DFT results

HfCrAl4 [No. 51] by r2SCAN meta-GGA => electronic density of states near the Fermi level (within about 0.4 eV) 0.427 states/eV per atom, spin polarization P close to the Fermi level -28.68 %, maximum local spin moment 1.844 Bohr magnetons
TaVAl6 [P4/mmm], Zr substituting for Ta, 1 in 4 by r2SCAN meta-GGA => unit cell dimension a 3.805 angstrom, c 8.425 angstrom, average of the 12 shortest interatomic distances from the doping site 2.839 angstrom, change in cell volume per atom 1.347 %
BaScIrO6 [No. 149], (11-20) slab, slab thickness = 5.3 Å by r2SCAN+rVV10 => surface energy γ 0.8 J/m²
TaCoCuAl [No. 216], (110) slab, slab thickness = 4.2 Å by HSE06 hybrid DFT => theoretical lowest direct band-gap energy E_dir 0.512 eV
ordered ZrS1.25Se0.25Te0.5 [No. 6], freestanding sheet, 1L by mBEEF => electron affinity χ 5.2 eV
Cs2WBr6 [No. 225], (111) slab, slab thickness = 12.2 Å by DFT (PBEsol) => WF 4.0 eV
HfTa3C2 [P63/mmc], neutral Ta vacancy (6-fold site), 48-atom cell, from the pure elements by r2SCAN meta-GGA => formation energy 4.8 eV
Fe7Ni [No. 123] by DFT (PBEsol) => unit cell dimension a 3.960 angstrom, c 5.617 angstrom, mass density 8.476 g/cm3, average nearest-neighbor distance 2.425 angstrom, mean interatomic distance between nickel and its 8 nearest neighbouring atoms 2.433 angstrom
ZrNiCuAl [No. 164], aluminum-site mercury (next to 6 Ni), sublattice concentration 1/8 by DFT (PBEsol) => substitution energy 1.5 eV
Hf3W2Ti3Si8 [Pm], In substituting for Si (site 8 of 8), 1 in 16 by DFT (PBEsol) (remark: doubtful: the cells may differ in a second way, such as a distortion that only some of them made, so their differences needn't come from the stated change) => electronic density of states near the Fermi level (within about 0.4 eV) 0.479 states/eV per atom
VFe2Pd2Pt4 [Cm] by MACE-MPA-0 (machine-learned potential) => aggregate shear-wave velocity VS 2.381 km/s, θD from the mean sound velocity 325.5 K
Rb2CuCl2Br2 [Cmce], (001) surface, 10.7 Å film by r2SCAN meta-GGA => magnetic moment per atom 0.1 μ_B/atom
ordered PbS0.5Se0.5 [No. 141], (001) slab, slab thickness = 9.0 Å by HSE06 hybrid DFT => ionisation energy 4.7 eV
NbRh5, (100) film, about 8 Å thick, with Mo for the outermost Nb by DFT (PBEsol) => WF 5.0 eV
Fr2RbSb [No. 194] by r2SCAN+D3(BJ) => mean atomic volume 54 Å3/atom
MgNi2Ga [P4/mmm], (110) surface, 6.2 Å film by HSE06 hybrid DFT => WF 4.4 eV